Calculated properties

[AM05] CoCrH6 (cobalt chromium hydride) in R-3: net spin moment = 0.38 Bohr magnetons per atom
[TASK] MnNiV2O7 (manganese nickel vanadium oxide) in C2, ε_[001] = -4.5%, uniaxial (remark: not the ground state): net spin moment = 0.64 Bohr magnetons per atom
[DFT-r2SCAN] Fe5Co2Ni intermetallic in R3m: net spin moment = 2.32 Bohr magnetons per atom
[AM05] Ga4Mn4WCr3Mo4 in P-43m: net spin moment = 0.48 Bohr magnetons per atom
[DFT (LDA)] Fe3GeO4 in I-42m (remark: not the ground state): net spin moment = 1.50 Bohr magnetons per atom
[PBE0-1/3] ErSBr in Pmmn: net spin moment = 1.00 Bohr magnetons per atom
[DFT-r2SCAN] Ir2Co5Ni3 in P3m1: net spin moment = 1.27 Bohr magnetons per atom
[DFT-HSE06] La2Ni2O5 in C2/c, at 6 GPa: net spin moment = 0.22 Bohr magnetons per atom
[DFT-r2SCAN] CrGa intermetallic in I4_1/amd (remark: not the ground state): net spin moment = 1.67 Bohr magnetons per atom
[DFT-HSE06] CuFeBi intermetallic in P4/nmm: net spin moment = 0.92 Bohr magnetons per atom
[PBEsol+SOC] YMn3Al3GaO12 in R-3, spins parallel: net spin moment = 0.60 Bohr magnetons per atom
[DFT-PBEsol] CrBiO3 in Pm-3m, on the lattice of TiBiO3: net spin moment = 0.58 Bohr magnetons per atom [experiment: unstrained CrBiO3 (C2/c): saturation moment per atom = 0.01 μB (in a saturating field, approximate weak net moment of antiferromagnet, below 120 K)]
[DFT-r2SCAN] NbCo3Si2 (niobium cobalt silicide) in P4/mmm, cell parameters taken from NbCo3Al2: net spin moment = 0.25 Bohr magnetons per atom
[WC] TiFe2Al intermetallic in P4/mmm: net spin moment = 0.05 Bohr magnetons per atom [experiment: TiFe2Al (phase not stated): saturation moment per atom = 0.0275 μB (4.2 K)]
[r2SCAN+D3(BJ)-ATM] VHf4SSe9 in P3m1, cell parameters taken from Hf4ZrSSe9: net spin moment = 0.07 Bohr magnetons per atom
[DFT-HSE06] TmCuGe (thulium copper germanide) in P6_3mc, ε_[11-20] = +1.2%, uniaxial: net spin moment = 0.67 Bohr magnetons per atom
[DFT-PBEsol] TbCuAs2 (terbium copper arsenide) in P4/nmm, (001)-plane biaxial strain: +1.5%, cell clamped out of plane: net spin moment = 1.51 Bohr magnetons per atom
[DFT-HSE06] rhombohedral lanthanum ferrite, under uniaxial strain of +2% in the [11-20] direction, other dimensions fixed (remark: doubtful: the cells may differ in a second way, such as a distortion that only some of them made, so their differences needn't come from the stated change): net spin moment = 1.00 Bohr magnetons per atom [experiment: unstrained LaFeO3 (orthorhombic perovskite, Pnma): saturation moment per atom = 0.0088 μB (single crystal, in a saturating field, weak ferromagnetic moment of canted antiferromagnet, bulk)]
[DFT-PBEsol] Ga2ZnIr2Co2Fe in P4mm: net spin moment = 0.58 Bohr magnetons per atom
[DFT-PBEsol] VSn4 intermetallic in I-42m, ε_[100] = -1%, uniaxial: net spin moment = 0.00 Bohr magnetons per atom
[DFT-PBEsol] Ir3Co4Ru intermetallic in Cm: net spin moment = 0.41 Bohr magnetons per atom
[DD-RSH-CAM] potassium hypomanganate in I-42m: net spin moment = 0.25 Bohr magnetons per atom
[DFT-r2SCAN] CrCu2ZnN (chromium copper zinc nitride) in P4/mmm, ε_biax = -3% in the (001) plane: net spin moment = 0.61 Bohr magnetons per atom
[DFT-HSE06] HfPdNiAl intermetallic in F-43m, cell parameters taken from HfPdAuAl: net spin moment = 0.10 Bohr magnetons per atom